According to r2SCAN, the intermetallic WMo2Cr (110) surface [F-43m, #216] (4.3 Å thick layer) (remark: doubtful) has a largest atomic spin magnetic moment of 2.323 μB.
According to r2SCAN, a neutral Sc monovacancy in Sc2C3N6 [C2/m, #12] (cell size N_atoms = 33) has a total spin magnetic moment of the cell of 3 μB and a largest atomic spin magnetic moment of 0.214 μB.
At the HSE06 level, a neutral Na vacancy in antifluorite Na2Se [Fm-3m] (24-atom cell) shows a calculated widest band gap in the vicinity of the Fermi level of 2.767 eV, a total spin magnetic moment of the cell of 1 μB and a largest atomic spin magnetic moment of 0.147 μB.
At the WC level, ordered Al0.5Ga0.5N [P3m1, #156] (remark: doubtful: it includes the strain energy of another functional's geometry) shows a formation energy per atom of -1.19 eV/atom.